Li2Ba3Fe4As6 in Fmmm by DFT-r2SCAN → net magnetic moment 0.00 μB per atom
CaHf(BO3)2 in R-3 by DFT-r2SCAN → net magnetic moment 0.00 μB per atom
LiTl2IrO6 in P21/c by DFT-r2SCAN → net magnetic moment 0.20 μB per atom
Li6MoNiAs4 in I222 by r²SCAN+rVV10 → net magnetic moment 0.00 μB per atom
KAgSe2 in Imma by r²SCAN+rVV10 → net magnetic moment 0.00 μB per atom
Tl2LaAgTe3 in Cmcm by DFT-r2SCAN → net magnetic moment 0.00 μB per atom
MgFeAlO4 in Imma by r²SCAN+U → net magnetic moment 0.00 μB per atom [experiment: MgFeAlO4 (spinel, Fd-3m): saturation moment per atom 0.043 μB]
ordered Ga0.875Al0.125Sb0.5As0.5 in P-42m by r²SCAN+rVV10 → net magnetic moment 0.00 μB per atom
V3Zn2N in P4132 by DFT-r2SCAN → net magnetic moment 0.00 μB per atom
GdYO3 in R-3 by DFT-r2SCAN → net magnetic moment 0.00 μB per atom
LiLa2Lu5Pd4 in P4/mmm by DFT-r2SCAN → net magnetic moment 0.00 μB per atom
Co2Ni in Pnma by DFT-r2SCAN → net magnetic moment 1.46 μB per atom
RhSn3F3 in R-3c by r²SCAN+rVV10 → net magnetic moment 0.00 μB per atom
Mn3VS4 in Pm-3m by r²SCAN+rVV10 → net magnetic moment 0.00 μB per atom
MgBe2Se3 in Cc by r²SCAN+rVV10 → net magnetic moment 0.00 μB per atom
AcNiGe3 in I4mm by DFT-PBEsol → net magnetic moment 0.00 μB per atom